First-principles data

When Sr2PdIn7 in P-4m2 is calculated with r2SCAN meta-GGA, the interband ε2 (3 eV) is 12 and the interband ε2 (5 eV) is 4.4.